Calculated properties

[r²SCAN] InGaZnO4 (amorphous), O atom (bonded to 2 In and 2 Ga; to 1 In and 2 Ga without the defect; 3.62 Å from the defect) at an O vacancy (charge +2; the missing O was bonded to 2 Ga and 1 Zn; nearest metals Zn at 1.6 Å, Ga at 2.3 Å, Ga at 2.3 Å, Ga at 2.6 Å and Ga at 3.2 Å) (remark: not checked against measurements; a learned potential made the glass; without the cell's charged background, about 0.2 eV higher per unit of positive charge; with the core hole its sign may differ): initial-state O 1s core-level binding energy shift relative to the O average in the defect-free film = 0.58 eV, O 1s binding energy shift in the initial-state approximation, relative to the same atom without the defect = 0.52 eV
[r²SCAN] a-InGaZnO (In:Ga:Zn = 2:1:1), O atom (neighbours Zn at 1.92 Å (which has 4 O), Zn at 1.95 Å (4 O), In at 2.15 Å (6 O), Ga at 2.19 Å (5 O); 3.09 Å from the defect) at an O vacancy holding one H (charge +1; as H on metal; the missing O was bonded to 1 Ga and 2 Zn; nearest metals Ga at 1.9 Å, Zn at 2.0 Å, Zn at 2.8 Å, Zn at 3.0 Å and Zn at 3.3 Å) (remark: not checked against measurements; a learned potential made the glass; without the cell's charged background, about 0.2 eV higher per unit of positive charge; with the core hole its sign may differ): initial-state O 1s core-level binding energy shift relative to the O average in the defect-free film = -0.27 eV, O 1s binding energy shift in the initial-state approximation, relative to the same atom without the defect = 0.53 eV
[r²SCAN] a-InZnO (In:Zn = 1:1), O atom (bonded to 3 In; 3.32 Å from the defect) at interstitial H (charge +1; as a hydroxyl; nearest metals In at 2.3 Å, Zn at 2.5 Å, In at 2.6 Å, In at 2.6 Å and In at 2.9 Å) (remark: not checked against measurements; a learned potential made the glass; without the cell's charged background, about 0.2 eV higher per unit of positive charge; with the core hole its sign may differ): initial-state O 1s core-level binding energy shift relative to the O average in the defect-free film = -0.46 eV, O 1s binding energy shift in the initial-state approximation, relative to the same atom without the defect = -0.02 eV
[r²SCAN] a-InGaZnO (In:Ga:Zn = 1:1:4), O atom (bonded to 1 In, 1 Ga and 1 Zn; 1.87 Å from the defect) at an O vacancy holding two H (charge +2; as one H on metal and a hydroxyl; the missing O was bonded to 2 Ga and 1 Zn; nearest metals Ga at 1.8 Å, Zn at 1.9 Å, Ga at 2.0 Å, Ga at 3.2 Å and Ga at 3.4 Å) (remark: not checked against measurements; a learned potential made the glass; without the cell's charged background, about 0.2 eV higher per unit of positive charge; with the core hole its sign may differ): initial-state O 1s core-level binding energy shift relative to the O average in the defect-free film = 0.58 eV, O 1s binding energy shift in the initial-state approximation, relative to the same atom without the defect = 0.61 eV
[r²SCAN] a-InGaZnO (In:Ga:Zn = 2:2:1), O atom (bonded to 2 In and 1 Ga; 2.94 Å from the defect) at interstitial H (charge -1; as H on metal; nearest metals Ga at 1.5 Å, Ga at 2.5 Å, In at 2.6 Å, In at 3.0 Å and In at 3.1 Å) (remark: not checked against measurements; a learned potential made the glass; usually not the lowest form at this charge; includes a lasting rearrangement of the glass; without the cell's charged background, about 0.2 eV higher per unit of positive charge; with the core hole its sign may differ): initial-state O 1s core-level binding energy shift relative to the O average in the defect-free film = -0.18 eV, O 1s binding energy shift in the initial-state approximation, relative to the same atom without the defect = -0.01 eV
[r²SCAN] a-InGaZnO (In:Ga:Zn = 10:1:1), O atom (bonded to 2 In and 1 Ga; 3.08 Å from the defect) at an O vacancy holding one H (charge -1; as H on metal; the missing O was bonded to 3 In; nearest metals Ga at 1.6 Å, In at 2.1 Å, In at 2.1 Å, In at 2.2 Å and In at 3.9 Å) (remark: not checked against measurements; a learned potential made the glass; it may ionize in a larger cell; metals trap two of the electrons, and in HSE06 such forms are almost never as stable as charge +1; without the cell's charged background, about 0.2 eV higher per unit of positive charge; with the core hole its sign may differ): initial-state O 1s core-level binding energy shift relative to the O average in the defect-free film = 0.42 eV, O 1s binding energy shift in the initial-state approximation, relative to the same atom without the defect = 0.17 eV
[r²SCAN] amorphous In-Zn oxide (In:Zn = 1:3), O atom (bonded to 2 In and 2 Zn; 2.94 Å from the defect) at interstitial H (charge +1; as a hydroxyl; nearest metals Zn at 2.2 Å, Zn at 2.3 Å, In at 2.7 Å, In at 2.8 Å and Zn at 2.9 Å) (remark: not checked against measurements; a learned potential made the glass; without the cell's charged background, about 0.2 eV higher per unit of positive charge; with the core hole its sign may differ): initial-state O 1s core-level binding energy shift relative to the O average in the defect-free film = 0.02 eV, O 1s binding energy shift in the initial-state approximation, relative to the same atom without the defect = 0.05 eV
[r²SCAN] amorphous Ga2O3, O atom (bonded to 3 Ga; 3.51 Å from the defect) at an O vacancy holding two H (charge 0; as two H on metals; the missing O was bonded to 4 Ga; nearest metals Ga at 1.8 Å, Ga at 2.1 Å, Ga at 2.2 Å, Ga at 2.3 Å and Ga at 3.2 Å) (remark: not checked against measurements; a learned potential made the glass; with the core hole its sign may differ): initial-state O 1s core-level binding energy shift relative to the O average in the defect-free film = 0.28 eV, O 1s binding energy shift in the initial-state approximation, relative to the same atom without the defect = 0.08 eV
[r²SCAN] amorphous In-Ga-Zn oxide (In:Ga:Zn = 5:1:6), O atom (bonded to 1 In and 3 Zn; 3.57 Å from the defect) at an O vacancy (charge 0; the missing O was bonded to 2 In and 2 Zn; nearest metals In at 1.4 Å, Zn at 2.2 Å, Zn at 2.6 Å, Zn at 2.6 Å and In at 2.7 Å) (remark: not checked against measurements; a learned potential made the glass; with the core hole its sign may differ): initial-state O 1s core-level binding energy shift relative to the O average in the defect-free film = 0.38 eV, O 1s binding energy shift in the initial-state approximation, relative to the same atom without the defect = 0.09 eV
[r²SCAN] amorphous In-Ga-Zn oxide (In:Ga:Zn = 3:1:2), O atom (of a hydroxyl; neighbours In at 2.20 Å (which has 6 O), In at 2.23 Å (6 O), In at 2.27 Å (5 O); H at 0.999 Å; 1.0 Å from the defect) at interstitial H (charge +1; as a hydroxyl; nearest metals In at 2.6 Å, In at 2.6 Å, In at 2.7 Å, Ga at 2.8 Å and Ga at 2.9 Å) (remark: not checked against measurements; a learned potential made the glass; without the cell's charged background, about 0.2 eV higher per unit of positive charge; with the core hole its sign may differ): initial-state O 1s core-level binding energy shift relative to the O average in the defect-free film = 0.78 eV, O 1s binding energy shift in the initial-state approximation, relative to the same atom without the defect = 1.46 eV
[r²SCAN] amorphous In-Ga-Zn oxide (In:Ga:Zn = 3:1:1), O atom (bonded to 2 In and 2 Zn; 2.67 Å from the defect) at an O vacancy (charge 0; the missing O was bonded to 2 In and 1 Zn; nearest metals In at 1.7 Å, Zn at 1.8 Å, In at 1.9 Å, In at 3.3 Å and Zn at 3.3 Å) (remark: not checked against measurements; a learned potential made the glass; it may ionize in a larger cell; includes a lasting rearrangement of the glass; with the core hole its sign may differ): initial-state O 1s core-level binding energy shift relative to the O average in the defect-free film = 0.42 eV, O 1s binding energy shift in the initial-state approximation, relative to the same atom without the defect = -0.12 eV
[r²SCAN] amorphous In-Ga-Zn oxide (In:Ga:Zn = 4:2:3), O atom (bonded to 2 In and 1 Zn; 2.94 Å from the defect) at interstitial H (charge -1; as a hydroxyl; nearest metals In at 2.4 Å, In at 2.5 Å, Ga at 2.9 Å, Ga at 2.9 Å and In at 3.1 Å) (remark: not checked against measurements; a learned potential made the glass; it may ionize in a larger cell; metals trap two of the electrons, and in HSE06 such forms are almost never as stable as charge +1; includes a lasting rearrangement of the glass; without the cell's charged background, about 0.2 eV higher per unit of positive charge; with the core hole its sign may differ): initial-state O 1s core-level binding energy shift relative to the O average in the defect-free film = -0.39 eV, O 1s binding energy shift in the initial-state approximation, relative to the same atom without the defect = 0.03 eV
[r²SCAN] amorphous In-Ga-Zn oxide (In:Ga:Zn = 1:4:1), O atom (bonded to 1 In and 2 Ga; 3.90 Å from the defect) at an O vacancy (charge 0; the missing O was bonded to 1 In and 2 Ga; nearest metals Ga at 1.6 Å, Ga at 1.7 Å, In at 2.0 Å, Ga at 3.0 Å and Ga at 3.3 Å) (remark: not checked against measurements; a learned potential made the glass; with the core hole its sign may differ): initial-state O 1s core-level binding energy shift relative to the O average in the defect-free film = -0.33 eV, O 1s binding energy shift in the initial-state approximation, relative to the same atom without the defect = -0.01 eV
[r²SCAN] a-InGaZnO (In:Ga:Zn = 1:3:6), O atom (bonded to 1 Ga and 2 Zn; 1.92 Å from the defect) at an O vacancy (charge +2; the missing O was bonded to 1 Ga and 3 Zn; nearest metals Zn at 2.1 Å, Zn at 2.4 Å, Ga at 2.5 Å, Ga at 2.9 Å and Zn at 3.2 Å) (remark: not checked against measurements; a learned potential made the glass; the structure isn't a minimum in HSE06; includes a lasting rearrangement of the glass; without the cell's charged background, about 0.2 eV higher per unit of positive charge; with the core hole its sign may differ): initial-state O 1s core-level binding energy shift relative to the O average in the defect-free film = -0.36 eV, O 1s binding energy shift in the initial-state approximation, relative to the same atom without the defect = -0.15 eV